Computed values

rev-vdW-DF2 run on ScCl3 adsorbed on Al/Sc-terminated Al3Sc(111) precovered with 10.3 H per nm², 1.16 nm² cell finished: d_min(Sc–Al), adsorbate Sc to surface Al = 2.90 angstrom, shortest bond between an Sc atom of the adsorbate and an Sc atom of the surface = 3.71 angstrom, d_min(Cl–Sc), adsorbate Cl to surface Sc = 2.67 angstrom, intra-adsorbate Sc–Cl bond length = 2.43 angstrom